Computed values

When an unsupported 6-cation-layer ZrO2 (101) slab cleaved from the tetragonal P42/nmc phase (indexed on a 3.6 × 3.6 × 5.2 Å cell, with 2 H2O taken up on each face, doped with 2 La for Zr and 1 O vacancy per 45 Å² cell, dopants in the middle layers) is calculated with PBEsol on r²SCAN+rVV10 geometries (remark: not checked against measurements), the solution energy (taking up hexagonal La2O3 and giving off monoclinic ZrO2) is -0.003 eV per La. We ran r²SCAN+rVV10 on a slab model of the orthorhombic Pca21 Hf0.5Zr0.5O2 (100) surface (free-standing, 6 cation layers) (polar axis c, Hf and Zr in alternate planes, 1×2 cell, bare, doped with 1 La for Hf and 1 F for O per 51 Å² cell, dopants in the outermost cation layer at the face with the lower vacuum level before doping) (remark: not checked against measurements; the doped film is only metastable) and found that its solution energy (taking up hexagonal La2O3 and HF and giving off monoclinic HfO2 and H2O) is -2.561 eV per La and its change on doping in the vacuum-level step (face with the higher vacuum level before doping minus face with the lower vacuum level before doping) is 0.88 eV.